Calculated properties

We ran r²SCAN on Zn₇P (Fm3̄m, cubic) (in the Cu₇P lattice) and found that its mean nearest-neighbour (NN) spacing is 2.540 Å and its ⟨d_NN⟩ (Zn site, 12-fold coordination) is 2.540 Å.

When Pd₂ZrAg (P4/mmm, tetragonal) (in the MgZrPd₂ lattice) is calculated with PBEsol, the mean nearest-neighbour (NN) spacing is 2.805 Å and the ⟨d_NN⟩ (Ag site, 8-fold coordination) is 2.807 Å.